| crystal | space group | theory | energy of mixing from Zr3Se2 and Zr3S2 in the I4/mmm structure [meV/atom] |
|---|---|---|---|
| Zr6SeS3 | Amm2 | r2SCAN+rVV10 | 12.37 |